{"formula": "Ni₅AsTe₂", "sg": "I4/mmm, tetragonal", "case": "nanosheet, 1-layer", "xc": "HSE06+D3(BJ)", "calculated band-gap energy [eV]": 0.0}
{"formula": "vanadium molybdenum carbide VMoC", "sg": "Pca2₁, orthorhombic", "xc": "DFT (r2SCAN)", "a-axis lattice constant [Å]": 5.911, "b lattice parameter [Å]": 4.598, "unit-cell parameter c [Å]": 5.115}
{"formula": "Ti₂InN MAX phase", "xc": "DFT (r2SCAN)", "density of states within about 0.2 eV of the Fermi energy [states/eV per atom]": 0.535}
{"formula": "double perovskite Cs2NaSbCl6", "sg": "Fm-3m", "case": "neutral Cl vacancy, 40-atom cell, from the pure elements", "xc": "DFT (r2SCAN)", "energy of formation [eV]": 2.9}
{"formula": "vanadium rhodium carbide V₂RhC", "sg": "R3m, rhombohedral", "xc": "DFT-PBEsol", "E_form [eV atom⁻¹]": -0.5}
{"formula": "Zr₁₀Mo₁₀B₂C₁₃", "sg": "P1, triclinic", "case": "two solute atoms far from each other", "xc": "hybrid DFT (HSE06)", "remark": "doubtful: it includes the strain energy of another functional's geometry", "defect pairing energy (negative when pairing is favourable) [eV]": 0.275}
{"formula": "monoclinic trinickel tetraselenide (001) surface", "case": "10.5 Å thick", "xc": "DFT-PBEsol", "surface energy σ [J/m²]": 1.0}
{"formula": "V₅W₁₁ intermetallic", "sg": "P4/mmm, tetragonal", "case": "neutral vacant W site (site 4 of 4), 32-atom supercell, V-rich conditions", "xc": "r2SCAN+SOC", "energy of formation [eV]": 4.1}